Calculated properties

Cu2 Ge1 Hg1 S3 Te1 (space group Cm, no. 8) by PET-MAD-S 1.6 (machine-learned potential) → volume per atom 21.9 Å3/atom
Mg1 Pt1 Zn1 (space group F-43m, no. 216) by MS-PBEl → volume per atom 18.7 Å3/atom
ordered Zr0.75Ti0.25Se2 (space group P-3m1, no. 164) by rev-vdW-DF2 → volume per atom 24.3 Å3/atom
Nb1 Ni4 (space group Imma, no. 74) by r2SCAN+rVV10 → volume per atom 11.7 Å3/atom